First-principles data

We ran PET-OMAD-S (machine-learned potential) on a (110)-oriented surface of MgIrZn in I4mm (4.4 Å film) and found that its surface energy is 1.42 J m-2.
When a (100)-oriented surface of In6P5As in C2 (12.5 Å film) is calculated with HSE06, the EA is 3.91 eV.
We ran HSE06 on a (100)-oriented surface of TaNb2Si2 in P4/mbm (13.4 Å film) (remark: doubtful: it includes the strain energy of another functional's geometry) and found that its surface energy is 2.68 J m-2.
We ran r2SCAN on LaIr2GaGe in P4/nmm and found that its DOS within ~0.4 eV of EF is 0.540 states/eV per atom.
We ran rev-vdW-DF2 on HfTiPd4Al2 in P-6m2 (remark: doubtful: it includes the strain energy of another functional's geometry) and found that its enthalpy of formation is -0.76 eV/atom.
When Ta substituting for Y (TaY) (14-fold site) in Y6PtIn2 in P-62m (1 in 18) is calculated with PET-OMAD-S (machine-learned potential), the substitution energy is 1.35 eV.
We ran SG4 on Cd substituting for Mg (CdMg) in half-Heusler MgNiSb in F-43m (25% Cd) and found that its DOS within ~0.4 eV of EF is 0.485 states/eV per atom.
When I substituting for S (IS) (3-fold site) in LaCuS2 in P2_1/c (1 in 16) is calculated with r2SCAN, the unit-cell parameter a is 6.533 Å, the cell length b is 7.444 Å, the lattice parameter c is 7.126 Å and the atomic volume change ΔΩ/Ω0 is 3.635 %.
When a (11-20) film of BaRhCu2 (about 8 Å thick (on the ordered crystal's own axes), with Ni for the outermost Cu) is calculated with PBEsol, the mean nearest-neighbour distance is 2.534 Å, the z_max − z_min of the atomic positions is 6.683 Å and the dNN between a substituted site and the rest of the film is 2.359 Å.
We ran HISS on N substituting for O (NO) in CsCoC4O4 in I-4 (1 in 16) and found that its theoretical energy gap between occupied and unoccupied states is 3.302 eV, its M_tot per cell is 1 μ_B and its largest on-site spin moment is 0.900 μ_B.
We ran r2SCAN on a (110)-oriented surface of MoRuAl in I4mm (8.3 Å film) and found that its DOS within ~0.2 eV of EF is 0.561 states/eV per atom.
We ran PET-OMat-S (machine-learned potential) on a (10-10)-oriented surface of ScPd2Ga in P6_3/mmc (3.7 Å film) and found that its surface energy is 1.56 J m-2.
We ran r²SCAN+SOC on C substituting for N (CN) in ZrTiN in Pmmn (1 in 8) and found that its substitution energy is 1.72 eV.
When the neutral Ru vacancy (VRu) in NbRu2Cu in P4/mmm (32-atom cell) is calculated with AM05, the DOS within ~0.4 eV of EF is 0.897 states/eV per atom.
We ran HSE06 on Sc3Hf9Al22Ga2 in P1 (far pair) (remark: doubtful: it includes the strain energy of another functional's geometry) and found that its binding energy Eb of the defect pair (negative for attraction) is -0.068 eV.
When Br substituting for Te (BrTe) in NaCl-type gallium(II) telluride (1 in 27) is calculated with PBEsol+D3(BJ) (remark: doubtful), the DOS within ~0.4 eV of EF is 0.472 states/eV per atom.
We ran PBEsol+SOC on a (111)-oriented surface of Ta2Co6B in Fm-3m (4.2 Å film) and found that its DOS within ~0.2 eV of EF is 0.955 states/eV per atom, its largest on-site spin moment is 0.605 μ_B and its largest orbital moment magnitude on any atom is 0.017 μ_B.
When a (11-20)-oriented surface of cesium hexafluoroaurate(V) in R-3m (4.0 Å film) is calculated with PBEsol+D3, the E_vac − E_VBM is 8.44 eV.
We ran optB86b-vdW on S substituting for N (SN) in Sr3MnN3 in P6_3/m (1 in 12) and found that its DOS within ~0.4 eV of EF is 0.500 states/eV per atom, its electron spin polarization in an energy window around EF is 46.99 %, its M_tot per cell is 6.181 μ_B and its largest on-site spin moment is 1.689 μ_B.
We ran PET-OMat-S (machine-learned potential) on the (110) surface of CoNi2Cu in P4/mmm (3.5 Å film) and found that its surface energy is 2.23 J m-2.
We ran PBEsol+DMFT on CoNi2Pt2 in C2 and found that its largest long-lived d-shell local moment in the paramagnetic state is 1.410 μ_B, its maximum instantaneous local moment of a d shell is 1.847 μ_B and its quasiparticle mass enhancement is 2.498.
We ran optB88-vdW on NbNi2 in P63/mmc (remark: doubtful: it includes the strain energy of another functional's geometry) and found that its enthalpy of formation is -0.20 eV/atom.
When a (100)-oriented surface of Ti4Nb2CN5 in C2/m (4.5 Å film) is calculated with HSE06 (remark: doubtful), the DOS within ~0.2 eV of EF is 0.320 states/eV per atom.
When a (110)-oriented surface of B19 WIr (8.2 Å film) is calculated with HSE06, the theoretical energy band gap is 0.00 eV.